Simulation summary

Q: What does r²SCAN give for Zr₂S (space group #194) (at 2.5 GPa)?
A: The lattice constant a is 3.420 Å, the lattice constant c is 11.87 Å, the density is 5.924 g/cm³, the mean distance to the nearest neighbour is 2.637 Å, the shortest distance from S to its first shell of neighbours is 2.637 Å and the longest distance from S to its first shell of neighbours is 2.637 Å.

Q: What does rVV10 give for C₄H₅N₃O₅ (space group #2) (-2.4% biaxial strain in the (001) plane) (remark: doubtful)?
A: The hole mass (harmonic mean over directions) is 3.802 m_e.

Task: estimate the PBE0 result for In2VF6 (space group C2/m) (spins alternating (010) planes).
Answer: calculated band gap 1.2 eV

Q: What does mBEEF give for SrAl₂SnO₆ (space group #123)?
A: The formation energy is -2.5 eV per atom.

Q: What does r2SCAN+D3(BJ)+SOC give for beta-oxygen (at 1 GPa)?
A: The net magnetic moment is 1.0 μB per atom.

Q: What does GGA-PBEsol give for Cs2ScI5 (space group P4/mmm) (+1.5% uniaxial strain along [001])?
A: The calculated smallest direct gap is 1.860 eV.

Task: estimate the HSE result for InSnCrCl₆ (space group #143).
Answer: mean electron effective mass 1.52 electron masses

Task: estimate the GGA-PBEsol result for HgWO₄ (mercury tungstate) (space group #88).
Answer: mean electron effective mass 0.52 electron masses

Q: What does rev-vdW-DF2 give for MoSn₃S₆Se₂ (space group #6)?
A: The formation energy is -0.5 eV per atom.

Task: estimate the GGA-PBEsol result for Zr2MnCu (space group I4/mmm).
Answer: density of states within about 0.4 eV of the Fermi level 0.815 states/eV per atom and energy relative to the P4/mmm order with 33% unlike pairs 25.89 meV/atom

Q: What does LDA give for TaNbC₂ (space group #187)?
A: The volume is 11 Å³ per atom.

Q: What does PET-OMat-S (machine-learned potential) give for Li₄Co₇O₁₆ (space group #4)?
A: The volume is 10 Å³ per atom.